| Formula | Symmetry | Functional | Result | measured |
|---|---|---|---|---|
| Cs₂MoBrCl₅ | I4mm | r2SCAN+U+rVV10 | magnetic moment per atom 0.00 μ_B/atom | - |
| Ba₅Sr₄Ca₃ | P1̄ | r2SCAN meta-GGA | second-order elastic constant C24 -0.4 GPa; second-order elastic constant C25 -0.2 GPa; second-order elastic constant C26 -1.2 GPa; second-order elastic constant C34 -1.0 GPa; second-order elastic constant C35 -0.5 GPa; second-order elastic constant C36 -2.5 GPa | - |
| C15 TaCr₂ | - | r2SCAN meta-GGA | rigidity modulus 83.6 GPa; tensile modulus 227 GPa; Poisson ratio 0.35; ρ_calc 11.6 g cm⁻³; bulk modulus B 260 GPa; elastic anisotropy (universal index) 0.15 | TaCr2 (C14, P63/mmc): density 11.2 g/cm³ |
| CuMn₂(PO₄)₂ | P1̄ | r2SCAN+U | avg. Bader charge (Cu) 1.24 e; avg. Bader charge (Mn) 1.61 e; avg. Bader charge (P) 3.87 e; avg. Bader charge (O) -1.52 e | - |
| Mn₂Ru | Cmcm | r2SCAN meta-GGA | ħω_p 3.24 eV; rms electron group velocity at EF 3.88 ×10⁵ m/s; ρ0λ product 19.5 ×10⁻¹⁶ Ω m²; minimum plasma energy ħω_p 2.49 eV; ωp,max 4.03 eV; best-axis ρλ 13.5 ×10⁻¹⁶ Ω m² | - |
| HgCoPu₂O₈ | Cmmm | r2SCAN+U | average Bader volume of Hg 18.0 Å³; average Bader volume of Co 9.7 Å³; average Bader volume of Pu 14.5 Å³; average Bader volume of O 13.1 Å³ | - |
| Ca₂LaNi₂Pt₇ | R3̄m | r2SCAN meta-GGA | La quadrupolar coupling constant CQ (absolute value) 42.8 MHz; highest La NQR frequency 9.18 MHz; main component Vzz of the EFG tensor at Ni 0.79 ×10²¹ V/m²; asymmetry parameter of the electric field gradient at Ni 0.00; Ni quadrupolar coupling constant CQ (absolute value) 3.08 MHz; highest Ni NQR frequency 1.54 MHz | - |
| RbAgCO₃ | Ibca | HSE06 hybrid DFT | calculated band-gap energy 3.87 eV | - |
| Pd₁₂In₃Sb | P4/mmm | r2SCAN meta-GGA | ε2 at 3 eV excluding the intraband (Drude) term 11; ε2 at 5 eV excluding the intraband (Drude) term 5.4 | - |
| C₂₈H₂₄Cu₂N₆O₁₂ | P1̄ | r2SCAN+rVV10 | main component Vzz of the EFG tensor at Cu -11.2 ×10²¹ V/m²; asymmetry parameter of the electric field gradient at Cu 0.07; Cu quadrupolar coupling constant CQ (absolute value) 59.5 MHz; highest Cu NQR frequency 29.8 MHz | - |
| Mg2TaPd3Sb3 | Cc | r2SCAN meta-GGA | closest Ta–Pd contact distance 2.61 Å; closest Pd–Sb contact distance 2.68 Å; closest Mg–Pd contact distance 2.73 Å | - |
| Y₅MgIn₆ | Immm | r2SCAN meta-GGA | Re εr at 633 nm wavelength 2.1; ε″(633 nm) 21 | - |
| In₄Ga₂Bi₃ | P1̄ | r2SCAN+rVV10 | main component Vzz of the EFG tensor at Ga -5.80 ×10²¹ V/m²; asymmetry parameter of the electric field gradient at Ga 0.71; Ga quadrupolar coupling constant CQ (absolute value) 24.0 MHz; highest Ga NQR frequency 12.9 MHz | - |
| Cs2PbMnCl6 | Fm-3m | r2SCAN+U+rVV10 | energy offset ΔE to the next same-spin valence band 0.36 eV | - |
| Ca₂OTe | P4/nmm | r2SCAN meta-GGA | number of electrons in occupied 2p states per O atom 5.4; oxygen 2p band centre (filled states only, valence band top at zero) -2.37 eV; number of electrons in occupied 5s states per Te atom 1.8; tellurium 5s band centre (filled states only, valence band top at zero) -9.84 eV; number of electrons in occupied 5p states per Te atom 5.4; tellurium 5p band centre (filled states only, valence band top at zero) -1.36 eV | - |
| Tl₂CrU₂S₆ | C2/m | r2SCAN+rVV10 | average Bader volume of Tl 31.1 Å³; average Bader volume of Cr 10.5 Å³; average Bader volume of U 20.1 Å³; average Bader volume of S 28.4 Å³ | - |